We ran PBEsol ΔSCF on r2SCAN+rVV10 geometries on a surface Ru atom (bonded to 9 Ru, and to F of the adsorbate; 1.2 Å below the adsorbate-free surface's top heavy atom; one of 4 alike) beside the adsorbed product of the step WF6 → WF5* + F* on Ru(0001) surface with a 1/4 ML p(2×2) oxygen adlayer in hcp hollow sites (0.99 nm⁻² coverage) (remark: its lab check passed, but had no case like this; the product may have lower forms) and found that its binding energy of the Ru 3d5/2 photoemission line (zero at the Fermi level, calibrated using one measured line) is 279.77 eV and its ΔBE(Ru 3d5/2) vs. the substrate peak is -0.23 eV.
We ran r2SCAN ΔSCF on r2SCAN+rVV10 geometries on a Ru atom (in a molecule with no bond to the surface; bonded to 10 C) of intact adsorbed Ru(EtCp)2 on NH2/NH-terminated a-Si3N4 (4.3 NH2 nm⁻², 4.3 NH nm⁻²) (0.86 nm⁻² coverage) (remark: its lab check passed, but had no case like this; one small patch, and a learned potential made the glass; the surface is metastable, as it has a lower form; its calibration, in a metal, may not carry over; less sure for a transition metal in a compound) and found that its Ru 3d5/2 binding energy (referenced to the vacuum level of the adsorbate-free surface, calibrated to one measured line) is 284.61 eV.